Simulation summary

* adsorbate-free C54-TiSi2(001) with respect to amorphous SiO2 with 4.1 surface OH groups/nm², initial uptake of MoCl5 after the inhibitor butanethiol (100 Pa; a layer with a one-molecule gap in each cell wherever it stays), precursor pressure of 10 Pa: transition-state theory on rev-vdW-DF2//r2SCAN+rVV10 (no better than guessing on published processes) (remark: this method missed its lab check on sticking probabilities; first steps on ideal surfaces, not a film's selectivity; one patch of a glass that a learned potential made; the limits are for a further step that takes 1 s or no time; the slab has a lower form; this approach missed its lab check on selectivity; uptake on SiO2 may be too low; uptake on TiSi2(001) is rough) lower limit of log10 of the uptake rate on TiSi2(001) over that on SiO2 at 250 °C -10.7, lower limit of log10 of the uptake rate on TiSi2(001) over that on SiO2 at 400 °C -11.2, lower limit of log10 of the uptake rate on TiSi2(001) over that on SiO2 at 550 °C -11.6, upper-bound log10 uptake-rate ratio TiSi2(001)/SiO2 at 250 °C 2.0, upper-bound log10 uptake-rate ratio TiSi2(001)/SiO2 at 400 °C 2.2, upper-bound log10 uptake-rate ratio TiSi2(001)/SiO2 at 550 °C 2.7